DFT results

DFT (r2SCAN) run on ZrIr2In (P4/mmm), Ta substituting for Zr, 1 in 8 finished: lattice constant a = 4.310 Å, lattice constant c = 3.674 Å, mean distance from the doped site to its 12 nearest neighbours = 2.862 Å, change in volume per atom = -0.473 %
r2SCAN+D3(BJ) run on monoclinic WMo₂ReS₈ (Cm) finished: density of states within about 0.4 eV of the Fermi level = 0.423 states/eV per atom
rVV10+SOC run on PuBr3 (Cmcm), Cd substituting for Pu, 1 in 6 finished: net spin moment of the cell = 22.56 μB, largest spin moment on one atom = 4.623 μB, largest orbital moment on one atom, in size = 2.983 μB
DFT (r2SCAN) run on tetragonal Au₁₄AgAl (P4/mmm) finished: lattice constant a = 5.811 Å, lattice constant c = 8.222 Å
DFT (PBEsol) run on monoclinic PdAgO₂ (C2/m), (100) facet, 5.7 Å thick layer finished: surface energy = 1.0 J/m2
r2SCAN+SOC run on rhombohedral TaNb₂C₂ (R-3m), point defect Mo(Nb), 1-in-14 replacement (remark: doubtful: it includes the strain energy of another functional's geometry) finished: substitution energy = 1.0 eV
HISS run on monoclinic AlAsSe₃ (C2/m), neutral point defect Al(As), supercell of 30 atoms finished: computed widest gap near the Fermi level = 2.001 eV, computed gap between filled and empty levels = 2.001 eV
DFT (r2SCAN) run on LiAuC2 (P-6m2) finished: elastic constant C44 = 3.14 GPa, Poisson's ratio (Hill average) = 0.300
hybrid DFT (HSE06) run on NaLi2AsO4 (Pmn21), N substituting for O (site 2 of 3), 1 in 16 finished: lattice constant a = 6.938 Å, lattice constant b = 5.245 Å, lattice constant c = 5.115 Å, mean distance from the doped site to its nearest neighbour = 1.772 Å, change in volume per atom = 0.912 %
hybrid DFT (HSE06) run on rhombohedral lithium hexafluoroantimonate (R-3), point defect Zn(Li), 1-in-4 replacement finished: computed widest gap near the Fermi level = 6.284 eV, computed gap between filled and empty levels = 0.000 eV
PET-OMat-S (machine-learned potential) run on orthorhombic SrPdNiAl₅ (Imm2) finished: formation energy = -0.5 eV/atom
r2SCAN+rVV10 run on cubic TiNiCuAl (F-43m), (110) facet, 4.2 Å thick layer finished: density of states within about 0.2 eV of the Fermi level = 0.569 states/eV per atom
hybrid DFT (HSE06) run on rhombohedral Nb₃WVC₅ (R3m), neutral point defect v(C) (site 5 of 5), 40-atom cell, chemical potentials of the pure elements (remark: doubtful: it includes the strain energy of another functional's geometry) finished: formation energy = -0.8 eV
PET-OMAD-S (machine-learned potential) run on rhombohedral Sc₂SbS (R3m) finished: elastic constant C44 = 66.51 GPa, Poisson's ratio (Hill average) = 0.289, longitudinal speed of sound in a polycrystal = 5.262 km/s, transverse speed of sound in a polycrystal = 2.865 km/s, elastic Debye temperature = 348.4 K
DFT (LDA) run on Fe7Co (P-6m2) finished: computed band gap = 0.0 eV
hybrid DFT (HSE06) run on tetragonal Rh₂PtIn (P4/mmm), neutral point defect Pt(Rh), supercell of 32 atoms finished: density of states within about 0.4 eV of the Fermi level = 0.553 states/eV per atom